Calculated properties

Ta$_5$Al$_3$C (P6$_3$/mcm); r²SCAN; absorption of a small sphere in water (400 to 700 nm): 13 μm²/μm³; absorption of a small sphere in water (700 to 1350 nm): 4.6 μm²/μm³
La2MgAl (P4/mmm); r²SCAN; absorption of a small sphere in water (400 to 700 nm): 16 μm²/μm³; absorption of a small sphere in water (700 to 1350 nm): 4.3 μm²/μm³
ZrPtSi (Pnma); r²SCAN; absorption of a small sphere in water (400 to 700 nm): 12 μm²/μm³; absorption of a small sphere in water (700 to 1350 nm): 3.1 μm²/μm³
CeCr$_2$Si$_2$C (P4/mmm); r²SCAN; absorption of a small sphere in water (400 to 700 nm): 13 μm²/μm³; absorption of a small sphere in water (700 to 1350 nm): 5.3 μm²/μm³
FeIr3Al4 (I4/mmm); r²SCAN; absorption of a small sphere in water (400 to 700 nm): 15 μm²/μm³; absorption of a small sphere in water (700 to 1350 nm): 9.2 μm²/μm³
Ca$_3$Ni$_3$Ge (Cmcm); r²SCAN; absorption of a small sphere in water (400 to 700 nm): 24 μm²/μm³; absorption of a small sphere in water (700 to 1350 nm): 6.2 μm²/μm³
Y4Rh2CuGa (P4/mmm); r²SCAN; absorption of a small sphere in water (400 to 700 nm): 22 μm²/μm³; absorption of a small sphere in water (700 to 1350 nm): 8.9 μm²/μm³
CaIrGa$_3$Al (Pmma); r²SCAN; absorption of a small sphere in water (400 to 700 nm): 9.1 μm²/μm³; absorption of a small sphere in water (700 to 1350 nm): 4.6 μm²/μm³